According to rVV10, O at the S position (next to 1 Nb and 2 Ta) in Nb2 S8 Ta1 W1 (space group Pmm2) (1 in 16) has a substitutional energy of -1.88 eV.
At the DFT (PBEsol) level, Co12Ni3Pd (space group P-6m2) shows a heat of formation of 0.02 eV per atom.
At the HSE06 hybrid DFT level, YbPd3 (space group Pm-3m) shows a computed E$_{gap}$ of 0.00 eV.
At the r2SCAN+rVV10 level, Li substituting for Pd (next to 4 Au, 7 Pd and 1 W) in WPd4Au (space group Pmmm) (1 in 24) shows a density of states within about 0.4 eV of the Fermi energy of 0.535 states/eV per atom.
According to r2SCAN+rVV10, Hf2 Ni1 Si2 (space group C2/m) has a heat of formation of -0.92 eV per atom.
According to MS-PBEl, the (100) surface of GeSe (space group Imm2) (11.3 Å film) has a computed E$_{gap}$ of 1.00 eV. Measurements on bulk GeSe (orthorhombic, Pnma) find a band gap of 1.16 eV.
According to revTPSS, Se at the Cl position in NaCl (sodium chloride) (space group Immm) (under +0.75% of biaxial strain in the (110) plane, 1 in 16) has a computed largest eigenvalue gap in the neighborhood of the Fermi level of 3.585 eV and a computed E$_{gap}$ (HOMO-LUMO) of 0.484 eV. Measurements on undoped NaCl (Fm-3m) find a band gap of 9.0 eV (approximate value).
At the r2SCAN meta-GGA level, a neutral Ti vacancy in TiRhAl5 (space group P4/mmm) (28-atom cell, from the pure elements) shows a defect formation enthalpy ΔH$_f$ of 1.55 eV.
According to HSE06 hybrid DFT, a neutral Fe monovacancy (site 2 of 5) in Fe7 Ni2 Pt3 (space group P2/m) (24-atom cell) (remark: doubtful: the cells may be in different spin or electronic states, so their differences needn't come from the stated change) has a density of states within about 0.4 eV of the Fermi energy of 0.331 states/eV per atom, a spin polarization P close to the Fermi level of -48.57 %, a net spin magnetization integrated over the cell of 46.51 μ_B and a largest atomic spin magnetic moment of 3.459 μ_B.
According to PET-OMat-S (machine-learned potential), Au1 Ba1 Ga2 Zn1 (space group I-4m2) (remark: without LO-TO splitting) has a top zone-centre optical mode of 152 cm-1.
According to r2SCAN meta-GGA, Cu at the Co position in L21 MnCo$_2$Al (6.25% Cu) has a density of states within about 0.4 eV of the Fermi energy of 0.582 states/eV per atom, a spin polarization P close to the Fermi level of 27.59 %, a net spin magnetization integrated over the cell of 34.58 μ_B and a largest atomic spin magnetic moment of 3.033 μ_B.
According to PET-MAD-S 1.6 (machine-learned potential), Ir5 Mo1 (space group C2/m) has a G$_H$ of 192.9 GPa, an aggregate Young's modulus Y (VRH) of 468.2 GPa, a ν (Hill average) of 0.214, a polycrystalline longitudinal sound velocity of 5.116 km s⁻¹, an isotropic aggregate V$_S$ of 3.087 km s⁻¹ and a θ$_D$^el of 417.1 K.
According to r2SCAN+D3(BJ)-ATM, Cu substituting for Pd in SrPdBi2O6 (space group R3) (1 in 4) (remark: doubtful: the cells may differ in a second way, such as a distortion that only some of them made, so their differences needn't come from the stated change) has a substitutional energy of 0.17 eV.
At the DFT (PBEsol) level, C4 Nb3 V3 (space group Amm2) shows a heat of formation of -0.22 eV per atom.
According to DFT-LDA, a (11-20) slab of Be1 S3 Te2 Zn4 (space group R3m) (3.9 Å film) has a valence band maximum below the vacuum level of 6.08 eV.
According to PET-OMat-S (machine-learned potential), Ba at the Sr position in beta-strontium disilicide (1 in 10) has a substitutional energy of 0.19 eV.
According to HISS, a (100) slab of CsCaBr$_3$ (cesium calcium bromide) (space group Cmcm) (8.6 Å film) has a computed minimum vertical band gap of 4.940 eV.
According to mTASK, Ga2 Ge1 Mg1 N4 (space group Amm2) has a threshold energy for strong absorption (10 per micrometer) of 4.280 eV, a power reflection coefficient at 589 nm of 14.67 %, a refractive index n (λ = 589 nm) of 2.238, an optical extinction coefficient at a wavelength of 589 nm of 0.082, a refractive index n (λ = 193 nm) of 2.491 and an optical extinction coefficient at a wavelength of 193 nm of 0.430.
According to r2SCAN meta-GGA, As2 Se1 Te1 Ti1 Zr1 (space group Imm2) has a V/N of 20.6 Å^3/atom.
At the r2SCAN meta-GGA level, In2 N6 Sc1 Y3 (space group Pmmm) shows a V/N of 13.5 Å^3/atom.
According to r2SCAN meta-GGA, Zr2Pd9Cu (space group P4/mmm) has a density of states within about 0.4 eV of the Fermi energy of 0.588 states/eV per atom.
According to r2SCAN+D3(BJ)-ATM, a (100) slab of Au1 Cu1 Zn2 (space group Pmmn) (4.4 Å film) has a work function of 4.63 eV.
At the PET-MAD-S 1.6 (machine-learned potential) level, TaRu2In (space group P4/mmm) shows a compression modulus of 186 GPa.
According to r2SCAN meta-GGA, Ge2 Pt1 Zr2 (space group P4/mbm) (remark: doubtful: the average over energy may be far from the value at the Fermi level itself, and can even change the other way) has a density of states within about 0.4 eV of the Fermi energy of 0.442 states/eV per atom.